First-principles data

Crystal, Symmetry, Functional, Average interband ε₂ between 800 and 2500 nm
BaSnBi, Immm, r2SCAN+rVV10, 20